Simulation summary

V<sub>2</sub>RuIrO<sub>8</sub> in P2/m was studied in DFT-LDA, where its average bond length from Ru to its 6 closest atoms equals 1.964 angstrom and its average bond length from V to its 6 closest atoms equals 1.889 angstrom.